Simulation summary

When the reaction H(surface) + HBr(g) → Br(surface) + H2(g) on Si(110):H, one H on each top Si atom, after substituting Br for 0.8 H per nm² (surface area of 1.25 nm² per cell) is calculated with rev-vdW-DF2//r2SCAN+rVV10 (remark: r2SCAN+rVV10 missed its lab check on metals), the mean energy of reaction for building up this coverage from zero is -0.89 eV.
When the reaction OH(surface) + HCl(g) → Cl(surface) + H2O(g) on hydroxylated (111) surface of MgO bearing 13.1 bridging OH groups per nm², following replacement of 3.3 of these groups per nm² with chlorine (surface area of 0.92 nm² per cell) is calculated with rev-vdW-DF2//r2SCAN+rVV10 (remark: not checked against measurements), the mean energy of reaction for building up this coverage from zero is -0.18 eV and the average reaction energy from 1.1 per nm² to this coverage is -0.10 eV.
We ran HSE06//r2SCAN+rVV10 on the reaction N(surface) + 3 HF(g) → 3 F(surface) + NH3(g) on AlN(10-10), with one F on each top Al and one H on each top N, after replacing 4.3 N per nm² by 3 F each (surface area of 0.93 nm² per cell) (remark: not checked against measurements; a rebuilt layer, which a real surface needn't reach) and found that its mean energy of reaction for building up this coverage from zero is -2.55 eV and its average reaction energy from 3.2 per nm² to this coverage is -3.15 eV.
We ran r2SCAN+rVV10 on the reaction HCl(g) → HCl(surface, split or whole) on initially clean β-Si3N4(10-10) surface after adsorption of 1.5 HCl molecules per nm² (surface area of 1.32 nm² per cell) (remark: not checked against measurements; a rebuilt layer, which a real surface needn't reach) and found that its mean energy of reaction for building up this coverage from zero is -4.37 eV and its average reaction energy from 0.8 per nm² to this coverage is -4.49 eV.
When the reaction HF(g) → HF(surface, split or whole) on w-ZnO(10-10) (wurtzite) following HF adsorption on the clean surface to θ = 8.9 nm⁻² (surface area of 1.34 nm² per cell) is calculated with HSE06//r2SCAN+rVV10 (remark: not checked against measurements; a rebuilt layer, which a real surface needn't reach), the mean energy of reaction for building up this coverage from zero is -1.29 eV and the average reaction energy from 6.0 per nm² to this coverage is -1.09 eV.
When the reaction S(g) → S(surface) on initially bare Ru(0001), after adsorbing 4.0 S per nm² (0.76 nm² cell) is calculated with RPBE//r2SCAN+rVV10 (remark: r2SCAN+rVV10 missed its lab check), the mean energy of reaction for building up this coverage from zero is -5.24 eV.
When the reaction H2S(g) → S(surface) + H2(g) on Al(111) + 10.9 S/nm² (adsorbed on the bare surface) (surface area of 0.83 nm² per cell) is calculated with RPBE//r2SCAN+rVV10 (remark: r2SCAN+rVV10 missed its lab check; a rebuilt layer, which a real surface needn't reach), the mean energy of reaction for building up this coverage from zero is -1.29 eV.
We ran r2SCAN+rVV10 on the reaction 1/2 N2(g) → N(surface) on Ni(100) + 8.3 N/nm² (adsorbed on the bare surface) (surface area of 0.96 nm² per cell) (remark: this method missed its lab check; its electronic state is in doubt) and found that its mean energy of reaction for building up this coverage from zero is -1.03 eV and its average reaction energy from 4.2 per nm² to this coverage is -0.87 eV.
When the reaction OH(surface) + HCl(g) → Cl(surface) + H2O(g) on rearranged OH-terminated amorphous SiO2 with 2.8 OH/nm² replaced by Cl (surface area of 1.45 nm² per cell) is calculated with HSE06//r2SCAN+rVV10 (remark: not checked against measurements; a rebuilt layer, which a real surface needn't reach; one patch of a glass that a learned potential made), the mean energy of reaction for building up this coverage from zero is 0.20 eV and the average reaction energy from 1.4 per nm² to this coverage is 0.23 eV.
We ran RPBE//r2SCAN+rVV10 on the reaction O(surface) + 2 HBr(g) → 2 Br(surface) + H2O(g) on initially clean amorphous HfO2 with 2.5 O atoms per nm² each replaced by 2 Br (surface area of 1.20 nm² per cell) (remark: not checked against measurements; a rebuilt layer, which a real surface needn't reach; one patch of a glass that a learned potential made) and found that its mean energy of reaction for building up this coverage from zero is -0.92 eV and its average reaction energy from 0.8 per nm² to this coverage is -0.50 eV.
We ran r2SCAN+rVV10 on the reaction HBr(g) → Br(surface) + 1/2 H2(g) on Cu(111) + 13.7 Br/nm² (adsorbed on the bare surface) (surface area of 0.66 nm² per cell) (remark: this method missed its lab check; a rebuilt layer, which a real surface needn't reach) and found that its mean energy of reaction for building up this coverage from zero is -0.85 eV.
We ran RPBE//r2SCAN+rVV10 on the reaction HBr(g) → Br(surface) + 1/2 H2(g) on Au(100) + 8.9 Br/nm² (adsorbed on the bare surface) (surface area of 1.34 nm² per cell) (remark: r2SCAN+rVV10 missed its lab check; a rebuilt layer, which a real surface needn't reach) and found that its mean energy of reaction for building up this coverage from zero is 0.01 eV.
When the reaction 1/2 S2(g) → S(surface) on Mo(110) + 1.2 S/nm² (adsorbed on the bare surface) (surface area of 0.84 nm² per cell) is calculated with RPBE//r2SCAN+rVV10 (remark: r2SCAN+rVV10 missed its lab check), the mean energy of reaction for building up this coverage from zero is -3.28 eV.
We ran RPBE//r2SCAN+rVV10 on the reaction HCl(g) → Cl(surface) + 1/2 H2(g) on initially bare Pd(110), after adsorbing 4.7 Cl per nm² (0.86 nm² cell) (remark: r2SCAN+rVV10 missed its lab check; its electronic state is in doubt; r2SCAN+rVV10's magnetism here may be an artefact) and found that its mean energy of reaction for building up this coverage from zero is -0.54 eV.
When the reaction F(g) → F(surface) on initially bare Si0.5Ge0.5(100), with buckled dimers (p(2×2)), after adsorbing 8.2 F per nm² (surface area of 1.23 nm² per cell) is calculated with r2SCAN+rVV10 (remark: this method missed its lab check on metals; a rebuilt layer, which a real surface needn't reach; one random arrangement of the alloy), the mean energy of reaction for building up this coverage from zero is -5.40 eV.
We ran r2SCAN+rVV10 on the reaction O(surface) + Cl2(g) → 2 Cl(surface) + 1/2 O2(g) on initially clean amorphous InGaZnO4 with 6.0 O atoms per nm² each replaced by 2 Cl (surface area of 1.16 nm² per cell) (remark: not checked against measurements; a rebuilt layer, which a real surface needn't reach; one patch of a glass that a learned potential made) and found that its mean energy of reaction for building up this coverage from zero is -1.47 eV.
We ran r2SCAN+rVV10 on the reaction OH(surface) + 1/2 F2(g) → F(surface) + 1/2 O2(g) + 1/2 H2(g) on hydroxylated monoclinic ZrO2(-111) surface bearing 4.5 bridging OH/nm², after 4.5 OH/nm² were substituted by F (surface area of 1.33 nm² per cell) (remark: not checked against measurements) and found that its mean energy of reaction for building up this coverage from zero is -0.82 eV.
When the reaction O(surface) + Cl2(g) → 2 Cl(surface) + 1/2 O2(g) on initially clean amorphous Al2O3 with 5.4 O atoms per nm² each replaced by 2 Cl (surface area of 1.11 nm² per cell) is calculated with RPBE//r2SCAN+rVV10 (remark: not checked against measurements; a rebuilt layer, which a real surface needn't reach; one patch of a glass that a learned potential made), the mean energy of reaction for building up this coverage from zero is 0.08 eV.
We ran HSE06//r2SCAN+rVV10 on the reaction 1/2 Br2(g) → Br(surface) on initially bare Ge(100), with buckled dimers (p(2×2)), after adsorbing 3.1 Br per nm² (1.28 nm² cell) (remark: r2SCAN+rVV10 missed its lab check on metals) and found that its mean energy of reaction for building up this coverage from zero is -1.82 eV and its average reaction energy from 1.6 per nm² to this coverage is -1.80 eV.
When the reaction H(g) → H(surface) on clean NiAl(110) surface after uptake of 13.0 H atoms/nm² (surface area of 0.92 nm² per cell) is calculated with rev-vdW-DF2//r2SCAN+rVV10 (remark: r2SCAN+rVV10 missed its lab check), the mean energy of reaction for building up this coverage from zero is -2.59 eV.
When the reaction HCl(g) → HCl(surface, split or whole) on clean (10-10) surface of GaN following HCl adsorption to a coverage of 9.1 molecules/nm² (surface area of 0.99 nm² per cell) is calculated with RPBE//r2SCAN+rVV10 (remark: not checked against measurements; a rebuilt layer, which a real surface needn't reach), the mean energy of reaction for building up this coverage from zero is -1.58 eV and the average reaction energy from 6.1 per nm² to this coverage is -0.22 eV.
We ran rev-vdW-DF2//r2SCAN+rVV10 on the reaction 1/2 H2(g) → H(surface) on rearranged form of bare C54-TiSi2(001), after adsorbing 23.0 H per nm² (surface area of 1.57 nm² per cell) (remark: not checked against measurements; a rebuilt layer, which a real surface needn't reach) and found that its mean energy of reaction for building up this coverage from zero is -0.11 eV and its average reaction energy from 15.3 per nm² to this coverage is -0.03 eV.
When the reaction HI(g) → I(surface) + 1/2 H2(g) on Ag(111) + 3.5 I/nm² (adsorbed on the bare surface) (surface area of 0.86 nm² per cell) is calculated with rev-vdW-DF2//r2SCAN+rVV10 (remark: r2SCAN+rVV10 missed its lab check), the mean energy of reaction for building up this coverage from zero is -1.54 eV.
When the reaction 1/2 Cl2(g) → Cl(surface) on Ir(111), with a quarter layer of O in fcc hollows (2×2), after adsorbing 11.8 Cl per nm² (surface area of 1.02 nm² per cell) is calculated with RPBE//r2SCAN+rVV10 (remark: r2SCAN+rVV10 missed its lab check; a rebuilt layer, which a real surface needn't reach; r2SCAN+rVV10's magnetism here may be an artefact), the mean energy of reaction for building up this coverage from zero is -0.51 eV and the average reaction energy from 7.9 per nm² to this coverage is -0.41 eV.